Calculated properties

HSE run on Mg6SeS2Te3 (P31m) finished: ΔE_mix vs. P3m1 Mg2SeTe and P3m1 Mg2STe = -1.145 meV/atom